Formula & Space group & System & Theory & Remark & Result \\
\hline
(100)-oriented ordered CrP0.5As0.5 surface & Pmn2_1, No. 31 & d_slab = 6.2 Å & PBEsol & doubtful & density of states within about 0.2 eV of the Fermi energy 1.120 states/eV per atom \\
AgInSn & P3m1 & (11-20) surface, 8.4 Å film & LDA & doubtful & density of states within about 0.2 eV of the Fermi energy 0.477 states/eV per atom \\
(100)-oriented CoMo2S4 surface & C2/m, No. 12 & d_slab = 16.6 Å & PBE & - & density of states within about 0.2 eV of the Fermi energy 0.558 states/eV per atom \\
(100)-oriented Mo2Nb surface & Fmmm, No. 69 & d_slab = 4.8 Å & RPBE & - & density of states within about 0.2 eV of the Fermi energy 1.442 states/eV per atom \\
MoTaO4 & Pm, No. 6 & - & LDA & - & density of states within about 0.2 eV of the Fermi energy 0.299 states/eV per atom \\
ordered TaAs0.5P0.5 & Imm2, No. 44 & - & revPBE & - & density of states within about 0.2 eV of the Fermi energy 0.139 states/eV per atom \\
(100)-oriented NiPdGeSi surface & Pmn2_1, No. 31 & d_slab = 5.2 Å & BLYP & doubtful & density of states within about 0.2 eV of the Fermi energy 0.416 states/eV per atom \\
(100)-oriented IrRhO4 surface & Cmmm, No. 65 & d_slab = 9.6 Å & PBE & - & density of states within about 0.2 eV of the Fermi energy 0.730 states/eV per atom \\
(110)-oriented Rh2LiAs surface & Fm-3m, No. 225 & d_slab = 6.2 Å & r²SCAN+rVV10 & - & density of states within about 0.2 eV of the Fermi energy 0.415 states/eV per atom \\
iridium (Ir) & - & (001)-oriented film, approximately 10 Å thick, with Ru on the outermost Ir sites & PBE & - & density of states within about 0.2 eV of the Fermi energy 1.168 states/eV per atom \\
1T-TaS2 & P-3m1 & sheet, 1 layer & optB88-vdW & - & density of states within about 0.2 eV of the Fermi energy 0.511 states/eV per atom \\
(0001)-oriented hcp caesium surface & - & d_slab = 4.4 Å & PBEsol & - & density of states within about 0.2 eV of the Fermi energy 1.103 states/eV per atom \\
ReMoSe4 & Cm, No. 8 & nanosheet, 2L & PBE+D3(BJ) & - & density of states within about 0.2 eV of the Fermi energy 0.429 states/eV per atom \\
(110)-oriented CuAgCo2 surface & P4mm, No. 99 & d_slab = 7.6 Å & r2SCAN & - & density of states within about 0.2 eV of the Fermi energy 0.536 states/eV per atom; spin polarisation near the Fermi level -42.20 %; maximum site-projected spin moment 2.049 Bohr magnetons \\
selenium monosulfide (SeS) & P4/mmm, No. 123 & (001) facet, d_slab = 16.5 Å & vdW-DF2 & - & density of states within about 0.2 eV of the Fermi energy 0.454 states/eV per atom \\
(10-10)-oriented dhcp cobalt metal surface & - & d_slab = 4.3 Å & PBE & - & density of states within about 0.2 eV of the Fermi energy 1.135 states/eV per atom; spin polarisation near the Fermi level -72.03 %; maximum site-projected spin moment 1.810 Bohr magnetons \\
CuCoAl2 & P4/mmm, No. 123 & - & PBEsol & - & density of states within about 0.2 eV of the Fermi energy 0.483 states/eV per atom; average band velocity magnitude at E_F 4.387 10⁵ m/s \\
Hf3CN2 & Immm & - & LDA & - & density of states within about 0.2 eV of the Fermi energy 0.256 states/eV per atom \\
(110)-oriented PdPtFe2 surface & Pmmm, No. 47 & d_slab = 4.3 Å & PBEsol & - & density of states within about 0.2 eV of the Fermi energy 0.893 states/eV per atom; spin polarisation near the Fermi level -64.57 % \\
FeB-type TiSi & Pnma & (001) surface, 5.0 Å film & rev-vdW-DF2 & - & density of states within about 0.2 eV of the Fermi energy 1.253 states/eV per atom \\
SnRh2V & I4/mmm, No. 139 & - & PBEsol & - & density of states within about 0.2 eV of the Fermi energy 0.823 states/eV per atom; average band velocity magnitude at E_F 2.236 10⁵ m/s; spin polarisation near the Fermi level 70.38 %; maximum site-projected spin moment 1.046 Bohr magnetons \\
LiMg2 & P-3m1 & (10-10) surface, 10.9 Å film & PBE & - & density of states within about 0.2 eV of the Fermi energy 0.466 states/eV per atom \\
lanthanum aluminum germanide (LaAlGe) & I4_1md, No. 109 & (110) facet, d_slab = 6.2 Å & PBE & - & density of states within about 0.2 eV of the Fermi energy 0.428 states/eV per atom \\
copper (Cu) & - & (110) facet, d_slab = 5.0 Å & WC & doubtful & density of states within about 0.2 eV of the Fermi energy 0.380 states/eV per atom \\